LiMnInCl4 (P21/m) by hybrid DFT (HSE06) → calculated least direct gap 4.51 eV
thermessaite (K₂Al(SO₄)F₃) by DFT (r2SCAN) → electrons per atom (filled shells, O 2p) 4.9, band centre from the valence band top (filled shells, O 2p) -2.46 eV, electrons per atom (filled shells, F 2p) 5.7, band centre from the valence band top (filled shells, F 2p) -2.72 eV
LaAg4Al2 (I4/mmm) by DFT (r2SCAN) → interband ε2 (3 eV) 14, interband ε2 (5 eV) 4.9
NaCuF₄ (P2₁/c) by r2SCAN shifted to the HSE06 gap → refractive index at long wavelengths 1.66, electronic permittivity 2.74, refractive index at 589 nm 1.71, birefringence at long wavelengths 0.256, birefringence at 589 nm 0.280, Abbe number 14